Calculated properties

aluminum nitride, (Be_{Al}–Be_{Al}) defect complex by r2SCAN -> Eb for (Be_{Al}-Be_{Al})′ from Be_{Al}′ + Be_{Al}^× (energy cost of separating the pair) 0.26 eV, Eb for (Be_{Al}-Be_{Al})′′ from Be_{Al}′ + Be_{Al}′ (energy cost of separating the pair) -0.59 eV
monoclinic hafnia, (H_{i}–V_{Hf}) defect complex by r2SCAN (remark: the host may rearrange around v_Hf–H_i(+1); the host may rearrange around v_Hf(0)) -> Eb for (V_{Hf}-H_{i})^• from V_{Hf}^× + H_{i}^• (energy cost of separating the pair) 0.83 eV
alpha-aluminum oxide in R-3c, rhombohedral, (V_{O}–Y_{Al}) defect complex by PBE0 -> Eb for (Y_{Al}-V_{O})^•• from Y_{Al}^× + V_{O}^•• (energy cost of separating the pair) 0.96 eV, Eb for (Y_{Al}-V_{O})^• from Y_{Al}^× + V_{O}^• (energy cost of separating the pair) 1.07 eV, Eb for (Y_{Al}-V_{O})^× from Y_{Al}^× + V_{O}^× (energy cost of separating the pair) 0.83 eV, Eb for (Y_{Al}-V_{O})′ from Y_{Al}^× + V_{O}′ (energy cost of separating the pair) 1.82 eV, Eb for (Y_{Al}-V_{O})′′ from Y_{Al}^× + V_{O}′′ (energy cost of separating the pair) 1.83 eV
α-quartz germania in P3121, trigonal, (N_{O}–Al_{Ge}) defect complex by HSE06 (remark: Al_Ge–N_O(+2) has rearranged away from the named sites; the host may rearrange around Al_Ge–N_O(+2); the host may rearrange around N_O(+2)) -> Eb for Fermi level at the host's own trapped hole's level (energy cost of separating the pair) 1.66 eV
low quartz (silica), (F_{i}–P_{Si}) defect complex by HSE06 (remark: P_Si–F_i(0) is lower with its parts further apart; F_i can rearrange into a lower defect) -> Eb for EF = Ev + Eg/2 (energy cost of separating the pair) 1.12 eV, Eb for neutral defects (energy cost of separating the pair) 5.47 eV
HZO in Pc, monoclinic, (V_{Zr}–W_{Hf}) defect complex, alloy with ordered site occupancy by HSE06 (remark: v_Zr(0) can rearrange into a lower defect; the host may rearrange around v_Zr(0); v_Zr can rearrange into a lower defect; a level of W_Hf–v_Zr may be missing) -> Eb for neutral defects (energy cost of separating the pair) 4.34 eV
baddeleyite (zirconium dioxide), (N_{O}–Ga_{Zr}) defect complex by PBE0 (remark: the host may rearrange around N_O(+3)) -> Eb for (Ga_{Zr}-N_{O})^•• from Ga_{Zr}′ + N_{O}^••• (energy cost of separating the pair) 2.78 eV
gallium nitride, (Fe_{Ga}–Be_{Ga}) defect complex by HSE06 -> Eb for (Be_{Ga}-Fe_{Ga})^• from Be_{Ga}^× + Fe_{Ga}^× + h⁺ (energy cost of separating the pair) 0.25 eV, Eb for (Be_{Ga}-Fe_{Ga})^× from Be_{Ga}^× + Fe_{Ga}^× (energy cost of separating the pair) 0.23 eV, Eb for (Be_{Ga}-Fe_{Ga})′ from Be_{Ga}′ + Fe_{Ga}^× (energy cost of separating the pair) 0.01 eV, Eb for (Be_{Ga}-Fe_{Ga})′′ from Be_{Ga}′ + Fe_{Ga}′ (energy cost of separating the pair) -0.41 eV
zinc oxide, (H_{i}–S_{O}) defect complex by r2SCAN -> Eb for (S_{O}-H_{i})^• from S_{O}^× + H_{i}^• (energy cost of separating the pair) 0.08 eV
silicon, (C_{Si}–Al_{Si}) defect complex by HSE06 -> Eb for p-type limit, EF = Ev (energy cost of separating the pair) 0.71 eV, Eb for EF = Ev + Eg/2 (energy cost of separating the pair) 0.71 eV, Eb for n-type limit, EF = Ec (energy cost of separating the pair) 0.71 eV, Eb for neutral defects (energy cost of separating the pair) 0.71 eV
zircon-type hafnium silicate, (V_{O}–V_{O}) defect complex by PBE0 -> Eb for (V_{O}-V_{O})^•••• from V_{O}^•• + V_{O}^•• (energy cost of separating the pair) 0.92 eV, Eb for (V_{O}-V_{O})^•• from V_{O}^× + V_{O}^•• (energy cost of separating the pair) 0.98 eV, Eb for (V_{O}-V_{O})^• from V_{O}^× + V_{O}^• (energy cost of separating the pair) 1.22 eV, Eb for (V_{O}-V_{O})^× from V_{O}^× + V_{O}^× (energy cost of separating the pair) 0.17 eV, Eb for (V_{O}-V_{O})′′ from V_{O}′′ + V_{O}^× (energy cost of separating the pair) 0.62 eV, Eb for (V_{O}-V_{O})′′′ from V_{O}′′ + V_{O}′ (energy cost of separating the pair) 0.43 eV
cubic calcium fluoride, (V_{Ca}–O_{F}) defect complex by r2SCAN (remark: O_F–v_Ca can rearrange into a lower defect) -> Eb for (O_{F}-V_{Ca})′′ from O_{F}^× + V_{Ca}′′ (energy cost of separating the pair) 0.23 eV
β-gallium(III) oxide, (N_{O}–C_{O}) defect complex by r2SCAN -> Eb for (C_{O}-N_{O})^••• from C_{O}^••• + N_{O}^× (energy cost of separating the pair) 2.79 eV, Eb for (C_{O}-N_{O})′ from C_{O}^× + N_{O}′ (energy cost of separating the pair) 1.83 eV
hexagonal lanthana in P-3m1, trigonal, (Si_{La}–Hf_{La}) defect complex by r2SCAN (remark: the host may rearrange around Hf_La–Si_La(0)) -> Eb for (Hf_{La}-Si_{La})^× from Hf_{La}^• + Si_{La}′ (energy cost of separating the pair) 0.90 eV
zinc telluride, (V_{Te}–Al_{Zn}) defect complex by HSE06 (remark: Al_Zn–v_Te can rearrange into a lower defect; v_Te can rearrange into a lower defect) -> Eb for (Al_{Zn}-V_{Te})^••• from Al_{Zn}^• + V_{Te}^•• (energy cost of separating the pair) -1.18 eV, Eb for (Al_{Zn}-V_{Te})^• from Al_{Zn}^• + V_{Te}^× (energy cost of separating the pair) 0.14 eV
β-silicon nitride, (V_{Si}–P_{Si}) defect complex by HSE06 (remark: the host may rearrange around P_Si–v_Si(+1); P_Si–v_Si can rearrange into a lower defect; v_Si can rearrange into a lower defect) -> Eb for p-type limit, EF = Ev (energy cost of separating the pair) 0.59 eV
gallium arsenide, (Te_{As}–Ga_{As}) defect complex by r2SCAN -> Eb for (Ga_{As}-Te_{As})^• from Ga_{As}^× + Te_{As}^• (energy cost of separating the pair) 0.14 eV, Eb for (Ga_{As}-Te_{As})^× from Ga_{As}′ + Te_{As}^• (energy cost of separating the pair) 0.37 eV, Eb for (Ga_{As}-Te_{As})′ from Ga_{As}′′ + Te_{As}^• (energy cost of separating the pair) 0.56 eV
4H-silicon carbide, (C_{i}–Ga_{Si}) defect complex by HSE06 -> Eb for (Ga_{Si}-C_{i})^• from Ga_{Si}′ + C_{i}^•• (energy cost of separating the pair) 1.44 eV, Eb for (Ga_{Si}-C_{i})^× from Ga_{Si}′ + C_{i}^• (energy cost of separating the pair) 0.86 eV, Eb for (Ga_{Si}-C_{i})′ from Ga_{Si}′ + C_{i}^× (energy cost of separating the pair) 0.38 eV
bixbyite yttria, (Hf_{Y}–Ge_{Y}) defect complex by HSE06 (remark: some electrons of Ge_Y(-2) may be the host's own) -> Eb for (Ge_{Y}-Hf_{Y})′ from Ge_{Y}′′ + Hf_{Y}^• (energy cost of separating the pair) 0.93 eV, Eb for (Ge_{Y}-Hf_{Y})′′ from Ge_{Y}′′ + Hf_{Y}^× (energy cost of separating the pair) 1.04 eV
cubic boron arsenide in F-43m, cubic, (Be_{B}–Be_{B}) defect complex by r2SCAN -> Eb for (Be_{B}-Be_{B})′′ from Be_{B}′ + Be_{B}′ (energy cost of separating the pair) -0.43 eV